Simulation summary

compound & system & functional & remark & mean Bader charge of Sr [e] & mean Bader charge of Zr [e] & mean Bader charge of Hf [e] & mean Bader charge of O [e] \\
\hline
Sr-doped tetragonal (P42/nmc) Hf$_{0.25}$Zr$_{0.75}$O$_{2}$ with Sr on 6.25% of cation sites and compensating vacancies on 3.12% of O sites & stress-free, one quasi-random Zr23Hf7Sr2O62 cell & r2SCAN+rVV10 & the tetragonal cell is distorted, and is tetragonal only on average; nearer to cubic than to tetragonal & 1.61 & 2.69 & 2.72 & -1.36 \\